According to r2SCAN meta-GGA, an In atom (with a share of the trapped electrons; neighbours O at 2.10, 2.29 and 2.31 Å; nearest metal In at 3.26 Å; 1.68 Å from the defect) at an O vacancy with one H 3.2 Å away (charge -1; as H on metal; the missing O was bonded to 1 In, 1 Ga and 1 Zn; the metals nearest to the vacant site are In at 1.7 Å, In at 2.0 Å, In at 2.3 Å, Zn at 2.3 Å and Zn at 3.7 Å) in a-InGaZnO (In:Ga:Zn = 5:1:6) (remark: a learned potential made the glass; the structure isn't a minimum in HSE06; metals trap two of the electrons, and in HSE06 such forms are almost never as stable as charge +1) has a sphere-projected s population difference for the same atom (defective minus defect-free) of 0.14.